NbCl₄ in C2/m, No. 12, at a temperature of 300 K by r2SCAN+rVV10 -> lattice thermal conductivity 2.7 W/(m K), isotopically pure lattice thermal conductivity 2.8 W/(m K), lattice thermal conductivity in 100 nm grains 2.2 W/(m K), lattice thermal diffusivity 1.7 mm²/s, isochoric heat capacity 1.56 MJ/(m³ K), heat capacity weighted anharmonic linewidth percent of frequency 2.4
MnSc2O4 in Fd-3m, at 600 K by r2SCAN+U -> lattice thermal conductivity 8.1 W/(m K), isotopically pure lattice thermal conductivity 8.1 W/(m K), lattice thermal conductivity in 100 nm grains 5.3 W/(m K), lattice thermal diffusivity 2.6 mm²/s, isochoric heat capacity 3.14 MJ/(m³ K), heat capacity weighted anharmonic linewidth percent of frequency 3.2
TiO2-II in Pbcn, at 300 K by r2SCAN -> lattice thermal conductivity (a) 8.1 W/(m K), lattice thermal conductivity (b) 5.6 W/(m K), lattice thermal conductivity (c) 9.1 W/(m K); vs measured: TiO2 (rutile, P42/mnm): thermal conductivity = 12.9 W/(m K) (along c, 298 K); TiO2 (tetragonal): thermal conductivity = 8.4 W/(m K) (single crystal, in the basal plane, 298 K)
TiV₃O₈ in P1, No. 1, at a temperature of 300 K by r2SCAN+U -> lattice thermal conductivity 7.9 W/(m K), isotopically pure lattice thermal conductivity 7.9 W/(m K), lattice thermal conductivity in 100 nm grains 5.4 W/(m K), lattice thermal diffusivity 3.0 mm²/s, isochoric heat capacity 2.62 MJ/(m³ K), heat capacity weighted anharmonic linewidth percent of frequency 1.7
ZnSnSbAs in R3m, No. 160, at a temperature of 600 K by r2SCAN+rVV10 -> lattice thermal conductivity (a) 5.8 W/(m K), lattice thermal conductivity (b) 5.8 W/(m K), lattice thermal conductivity (c) 2.8 W/(m K)
CaZrV₂O₈ in I4̄m2, No. 119, at a temperature of 600 K by r2SCAN -> lattice thermal conductivity (a) 2.7 W/(m K), lattice thermal conductivity (b) 2.7 W/(m K), lattice thermal conductivity (c) 3.9 W/(m K)
βII-Li₂FeSiO₄, at a temperature of 300 K by r2SCAN+U -> lattice thermal conductivity 9.9 W/(m K), isotopically pure lattice thermal conductivity 10 W/(m K), lattice thermal conductivity in 100 nm grains 5.9 W/(m K), lattice thermal diffusivity 3.6 mm²/s, isochoric heat capacity 2.76 MJ/(m³ K), heat capacity weighted anharmonic linewidth percent of frequency 1.4
Ca₂Hf₃S₈ in C2/m, No. 12, at a temperature of 300 K by r2SCAN -> lattice thermal conductivity (a) 3.0 W/(m K), lattice thermal conductivity (b) 3.6 W/(m K), lattice thermal conductivity (c) 4.5 W/(m K)
In₂CrVO₆ in R3, No. 146, at a temperature of 600 K by r2SCAN+U -> lattice thermal conductivity (a) 4.9 W/(m K), lattice thermal conductivity (b) 4.9 W/(m K), lattice thermal conductivity (c) 5.0 W/(m K)
Sr₃Al₂As₄ in C2/c, No. 15, at a temperature of 600 K by r2SCAN+rVV10 -> lattice thermal conductivity (a) 1.1 W/(m K), lattice thermal conductivity (b) 1.2 W/(m K), lattice thermal conductivity (c) 0.92 W/(m K)
SrBiMnFeO₆ in R3, No. 146, at a temperature of 300 K by r2SCAN+U -> lattice thermal conductivity (a) 2.7 W/(m K), lattice thermal conductivity (b) 2.7 W/(m K), lattice thermal conductivity (c) 2.8 W/(m K)
CaMgB₁₄ in Imma, No. 74, at a temperature of 300 K by r2SCAN -> lattice thermal conductivity 26 W/(m K), isotopically pure lattice thermal conductivity 30 W/(m K), lattice thermal conductivity in 100 nm grains 13 W/(m K), lattice thermal diffusivity 10 mm²/s, isochoric heat capacity 2.53 MJ/(m³ K), heat capacity weighted anharmonic linewidth percent of frequency 0.32
ordered Ga₀.₅Al₀.₅N in P3m1, No. 156, at a temperature of 600 K by r2SCAN -> lattice thermal conductivity (a) 85 W/(m K), lattice thermal conductivity (b) 85 W/(m K), lattice thermal conductivity (c) 52 W/(m K)
Ca7H12Cl2 in P-6, at 300 K by r2SCAN -> lattice thermal conductivity (a) 5.9 W/(m K), lattice thermal conductivity (b) 5.9 W/(m K), lattice thermal conductivity (c) 10 W/(m K)
Nb2Co2GaSb in I-42d, at 300 K by r2SCAN -> lattice thermal conductivity 19 W/(m K), isotopically pure lattice thermal conductivity 19 W/(m K), lattice thermal conductivity in 100 nm grains 11 W/(m K), lattice thermal diffusivity 8.0 mm²/s, isochoric heat capacity 2.33 MJ/(m³ K), heat capacity weighted anharmonic linewidth percent of frequency 0.49
chalcopyrite MgSnP₂, at a temperature of 600 K by r2SCAN -> lattice thermal conductivity 8.7 W/(m K), isotopically pure lattice thermal conductivity 8.9 W/(m K), lattice thermal conductivity in 100 nm grains 4.2 W/(m K), lattice thermal diffusivity 5.5 mm²/s, isochoric heat capacity 1.60 MJ/(m³ K), heat capacity weighted anharmonic linewidth percent of frequency 1.7
ZnBeSe₂ in Pmn2₁, No. 31, at a temperature of 300 K by r2SCAN -> lattice thermal conductivity 18 W/(m K), isotopically pure lattice thermal conductivity 19 W/(m K), lattice thermal conductivity in 100 nm grains 7.4 W/(m K), lattice thermal diffusivity 9.6 mm²/s, isochoric heat capacity 1.84 MJ/(m³ K), heat capacity weighted anharmonic linewidth percent of frequency 0.66
NaInSe₂ in R3̄m, No. 166, at a temperature of 300 K by r2SCAN -> lattice thermal conductivity (a) 2.3 W/(m K), lattice thermal conductivity (b) 2.3 W/(m K), lattice thermal conductivity (c) 1.1 W/(m K)
SrBOF₃ in P2₁/c, No. 14, at a temperature of 300 K by r2SCAN -> lattice thermal conductivity 2.1 W/(m K), isotopically pure lattice thermal conductivity 2.2 W/(m K), lattice thermal conductivity in 100 nm grains 2.0 W/(m K), lattice thermal diffusivity 0.83 mm²/s, isochoric heat capacity 2.54 MJ/(m³ K), heat capacity weighted anharmonic linewidth percent of frequency 3.5
beta-FeSe in P4/nmm, No. 129, at a temperature of 300 K by r2SCAN+rVV10 -> lattice thermal conductivity (a) 9.0 W/(m K), lattice thermal conductivity (b) 9.0 W/(m K), lattice thermal conductivity (c) 1.5 W/(m K)
Sc₂SeO₆ in P321, No. 150, at a temperature of 300 K by r2SCAN -> lattice thermal conductivity 5.6 W/(m K), isotopically pure lattice thermal conductivity 5.6 W/(m K), lattice thermal conductivity in 100 nm grains 3.8 W/(m K), lattice thermal diffusivity 2.1 mm²/s, isochoric heat capacity 2.69 MJ/(m³ K), heat capacity weighted anharmonic linewidth percent of frequency 1.5
PdPtF₆ in P2₁/c, No. 14, at a temperature of 300 K by r2SCAN -> lattice thermal conductivity 7.6 W/(m K), isotopically pure lattice thermal conductivity 7.6 W/(m K), lattice thermal conductivity in 100 nm grains 5.5 W/(m K), lattice thermal diffusivity 3.0 mm²/s, isochoric heat capacity 2.53 MJ/(m³ K), heat capacity weighted anharmonic linewidth percent of frequency 3.5
SrLa₃Mn₃CrO₁₂ in R3, No. 146, at a temperature of 300 K by r2SCAN+U -> lattice thermal conductivity (a) 2.0 W/(m K), lattice thermal conductivity (b) 2.0 W/(m K), lattice thermal conductivity (c) 2.3 W/(m K)
Si₂Se in Cmcm, No. 63, at a temperature of 300 K by r2SCAN+rVV10 -> lattice thermal conductivity 20 W/(m K), isotopically pure lattice thermal conductivity 22 W/(m K), lattice thermal conductivity in 100 nm grains 12 W/(m K), lattice thermal diffusivity 13 mm²/s, isochoric heat capacity 1.53 MJ/(m³ K), heat capacity weighted anharmonic linewidth percent of frequency 0.63
Y₃MnAlS₇ in P6₃, No. 173, at a temperature of 600 K by r2SCAN -> lattice thermal conductivity 1.1 W/(m K), isotopically pure lattice thermal conductivity 1.1 W/(m K), lattice thermal conductivity in 100 nm grains 0.93 W/(m K), lattice thermal diffusivity 0.55 mm²/s, isochoric heat capacity 1.94 MJ/(m³ K), heat capacity weighted anharmonic linewidth percent of frequency 5.3
Sr₂Hf₃S₈ in C2/m, No. 12, at a temperature of 600 K by r2SCAN+rVV10 -> lattice thermal conductivity (a) 1.5 W/(m K), lattice thermal conductivity (b) 1.7 W/(m K), lattice thermal conductivity (c) 2.1 W/(m K)
ordered Ba₀.₅Sr₀.₅Te in R3̄m, No. 166, at a temperature of 600 K by r2SCAN+rVV10 -> lattice thermal conductivity 3.2 W/(m K), isotopically pure lattice thermal conductivity 3.2 W/(m K), lattice thermal conductivity in 100 nm grains 2.6 W/(m K), lattice thermal diffusivity 3.1 mm²/s, isochoric heat capacity 1.03 MJ/(m³ K), heat capacity weighted anharmonic linewidth percent of frequency 2.3
double perovskite Sr₂GdNbO₆, at a temperature of 300 K by r2SCAN -> lattice thermal conductivity (a) 2.4 W/(m K), lattice thermal conductivity (b) 2.4 W/(m K), lattice thermal conductivity (c) 2.3 W/(m K)
CaCrB₃O₇ in Cmme, No. 67, at a temperature of 600 K by r2SCAN+U -> lattice thermal conductivity 5.5 W/(m K), isotopically pure lattice thermal conductivity 5.5 W/(m K), lattice thermal conductivity in 100 nm grains 4.7 W/(m K), lattice thermal diffusivity 1.4 mm²/s, isochoric heat capacity 3.92 MJ/(m³ K), heat capacity weighted anharmonic linewidth percent of frequency 2.9
LaSeF in P63/mmc, at 600 K by r2SCAN -> lattice thermal conductivity (a) 2.4 W/(m K), lattice thermal conductivity (b) 2.4 W/(m K), lattice thermal conductivity (c) 2.2 W/(m K)
SrGd₂O₄ in Pnma, No. 62, at a temperature of 300 K by r2SCAN -> lattice thermal conductivity (a) 2.2 W/(m K), lattice thermal conductivity (b) 5.1 W/(m K), lattice thermal conductivity (c) 2.1 W/(m K)
ZnAlCrS₄ in Imma, No. 74, at a temperature of 600 K by r2SCAN -> lattice thermal conductivity (a) 7.0 W/(m K), lattice thermal conductivity (b) 7.9 W/(m K), lattice thermal conductivity (c) 7.3 W/(m K)